{"formula": "amorphous SiO2 with 4.1 OH per nm²", "case": "reaction [C4H6O2]H* + RuO4 → [C4H6O2]ORuO2(OH)* at a full inhibitor layer of butanoic acid (bound by nPrCOOH + OH* → C4H7O2* + H2O; 3.4 per nm²), less one molecule per cell,, 1.45 nm² cell", "xc": "optB88-vdW//r²SCAN+rVV10", "remark": "not checked against measurements; one patch of a glass that a learned potential made; the slab has a lower form", "transition-state level, with the zero of energy at the separated reactants [eV]": 0.57, "reaction barrier from the adsorbed state [eV]": 1.15, "E(adsorbed products) − E(separated reactants) [eV]": -0.82}